DFT results

amorphous InGaZnO4 of low density (5.53 g/cm³), In atom (with a share of the trapped electrons; neighbours O at 2.11, 2.14, 2.32 and 2.47 Å; nearest metal Ga at 2.64 Å; 1.71 Å from the defect) at an O vacancy (charge 0; the missing O was bonded to 1 In and 2 Ga; nearest metals Ga at 1.6 Å, In at 1.7 Å, Ga at 2.5 Å, Zn at 3.0 Å and Ga at 3.5 Å)
functional: r2SCAN ΔSCF
remark: not checked against measurements; a learned potential made the glass
In 3d core-level binding energy shift relative to the In average in the defect-free film: -0.16 eV

In2O3 in the amorphous phase, In atom (neighbours O at 2.04, 2.11, 2.11, 2.14 and 2.17 Å; nearest metal In at 3.10 Å; 2.07 Å from the defect) at an O vacancy (charge +2; the missing O was bonded to 3 In; nearest metals In at 2.1 Å, In at 2.1 Å, In at 2.3 Å, In at 3.5 Å and In at 3.6 Å)
functional: HSE06 ΔSCF on r2SCAN geometries
remark: not checked against measurements; a learned potential made the glass; includes a lasting rearrangement of the glass; without the cell's charged background, about 0.2 eV higher per unit of positive charge
In 3d core-level binding energy shift relative to the In average in the defect-free film: -0.17 eV

a-InGaZnO (In:Ga:Zn = 3:1:2), In atom (with a share of the trapped electrons; neighbours O at 2.13, 2.17 and 2.30 Å; nearest metal Ga at 2.59 Å; 5.25 Å from the defect) at an O vacancy holding one H (charge -1; as H on metal; the missing O was bonded to 2 In and 1 Ga; nearest metals In at 2.0 Å, In at 2.3 Å, Ga at 2.4 Å, Ga at 3.0 Å and Zn at 3.5 Å)
functional: LAK ΔSCF on r2SCAN geometries
remark: not checked against measurements; a learned potential made the glass; metals trap two of the electrons, and in HSE06 such forms are almost never as stable as charge +1; without the cell's charged background, about 0.2 eV higher per unit of positive charge
In 3d core-level binding energy shift relative to the In average in the defect-free film: -0.07 eV

amorphous indium zinc oxide with an atomic In:Zn ratio of 5:1, In atom (with a share of the trapped electrons; neighbours O at 2.13, 2.28 and 2.31 Å; nearest metal In at 3.19 Å; 3.54 Å from the defect) at interstitial H (charge -1; as a hydroxyl; nearest metals Zn at 2.4 Å, Zn at 2.5 Å, In at 2.7 Å, In at 2.7 Å and In at 3.5 Å)
functional: HSE06 ΔSCF on r2SCAN geometries
remark: not checked against measurements; a learned potential made the glass; it may ionize in a larger cell; metals trap two of the electrons, and in HSE06 such forms are almost never as stable as charge +1; includes a lasting rearrangement of the glass; without the cell's charged background, about 0.2 eV higher per unit of positive charge
In 3d core-level binding energy shift relative to the In average in the defect-free film: -0.50 eV

amorphous In-Zn oxide (In:Zn = 2:1), In atom (with a share of the trapped electrons; neighbours O at 2.14, 2.23, 2.23, 2.26 and 2.48 Å; nearest metal Zn at 3.07 Å; 3.73 Å from the defect) at interstitial H (charge -1; as a hydroxyl; nearest metals Zn at 2.6 Å, In at 2.7 Å, In at 2.8 Å, Zn at 2.9 Å and In at 3.1 Å)
functional: HSE06 ΔSCF on r2SCAN geometries
remark: not checked against measurements; a learned potential made the glass; it may ionize in a larger cell; metals trap two of the electrons, and in HSE06 such forms are almost never as stable as charge +1; without the cell's charged background, about 0.2 eV higher per unit of positive charge
In 3d core-level binding energy shift relative to the In average in the defect-free film: -0.31 eV